Simulation summary

monoclinic HfO2 (space group No. 14); PW91 (remark: doubtful: it includes the strain energy of another functional's geometry); total energy relative to the CaF₂-type structure: -80.83 meV atom⁻¹